At the r2SCAN level, LaNiPdSbAs in P4/nmm shows a B_0 of 111 GPa.
According to r2SCAN, PtAuF6 in P-1 has a B_0 of 37 GPa.
At the r2SCAN+rVV10 level, BaSrAs₄ in Pm shows a B_0 of 46 GPa.
At the r2SCAN level, SrFe2AsP in I4mm shows a B_0 of 63 GPa.